Formula; Symmetry; Case; Functional; Remark; Result
trigonal Ge2BiGaTe5; #156; -4.5% biaxial strain in the (0001) plane; HSE06; -; computed VBM–CBM gap 0.00 eV
hexagonal Ti4InAlO2; #187; -0.8% biaxial strain in the (10-10) plane; PBE; -; "near-Fermi-level density of states (DOS, window half-width ≈ 0.2 eV) 0.641 states/eV per atom; energy relative to the unstrained structure 1.576 meV/atom; mean in-plane stress (negative in compression) -2.200 GPa"
CsCl-type TiCu; -; on the lattice of TiRu; PBE; -; "mean nearest-neighbour distance 2.668 Å; avg. NN distance at the Cu site (8 neighbors) 2.668 Å"
Mg2Zn2S3Se; Amm2; -1% biaxial strain in the (100) plane; PW91; -; CBM effective mass 0.20 m_e
PbGeO2Te; I4mm; -; r2SCAN+rVV10; doubtful: it relaxed to a cell whose proportions differ from the given one's by over 8%; average volume per atom 19.3 Å^3/atom
Bi2Te3-type In2Te3; #166; -; PBE+D3(BJ); -; near-Fermi-level density of states (DOS, window half-width ≈ 0.2 eV) 0.264 states/eV per atom
trigonal Sn2Ge5Pb; #156; -; LDA; -; near-Fermi-level density of states (DOS, window half-width ≈ 0.2 eV) 0.246 states/eV per atom
51R-SiC; -; +2% biaxial strain in the (0001) plane; SevenNet-0 (machine-learned potential); -; "energy relative to the unstrained structure 12.08 meV/atom; mean in-plane stress (negative in compression) 8.938 GPa"
trigonal Zn3S2Se; #156; -; PBE+D3; -; average volume per atom 20.7 Å^3/atom
tetragonal EuSnO2Cl2; #99; -; r2SCAN; -; largest atomic spin magnetic moment 6.118 μB
tetragonal PbHgS2; #140; -; PBE; -; average volume per atom 23.5 Å^3/atom
Sn4S3Se5; Cm; -2% biaxial strain in the (100) plane; PBEsol+D3(BJ); -; computed VBM–CBM gap 0.49 eV